Simulation summary

the aqueous [Sn(OH)(H2O)5]³⁺ ion (octahedral coordination, spin singlet) was studied in B3LYP-D4/C-PCM with 12 explicit outer waters, where its d_avg(Sn–OH) equals 2.016 angstrom, its d_avg(Sn–OH₂) equals 2.104 angstrom, its ⟨n_HB⟩ donated to outer-shell waters equals 11 and its mean number of HOH···solute hydrogen bonds from the outer waters equals 2.